Calculated properties

According to TASK, the tetragonal hafnium germanate(100) surface (P4/nbm, no. 125) (d$_{slab}$ = 5.1 Å) has an ionization energy of 7.65 eV. At the HSE12s level, a nanosheet of trigonal Sn$_2$TeS$_6$ (P$\bar{3}$1m, no. 162) (4 ML) shows an ionization energy of 6.37 eV. At the r2SCAN level, the cubic TlHgKTe(110) surface (F$\bar{4}$3m, no. 216) (d$_{slab}$ = 8.5 Å) (remark: doubtful: the cells may differ in a second way, such as a distortion that only some of them made, so their differences needn't come from the stated change) shows an ionization energy of 4.07 eV. According to HSE06, the tetragonal BiCuBa(110) surface (I4$_1$md, no. 109) (d$_{slab}$ = 10.0 Å) has an ionization energy of 3.71 eV. According to r²SCAN+D3(BJ), a nanosheet of rhombohedral gallium telluride (R$\bar{3}$m, no. 166) (2 ML) has an ionization energy of 5.06 eV. In the lab, GaTe (C2/m) shows an ionisation energy of 4.95 eV. At the LDA level, a nanosheet of beta-indium monoselenide (number of layers: 1) shows an ionization energy of 6.19 eV. At the PBEsol+D3 level, a nanosheet of rhombohedral Sb$_2$SSe$_2$ (R3m, no. 160) (3 ML) (remark: doubtful) shows an ionization energy of 6.02 eV. At the HSEsol level, the (100) surface of AcZnAsO (P4/nmm) (6.2 Å film) shows an ionization energy of 3.80 eV.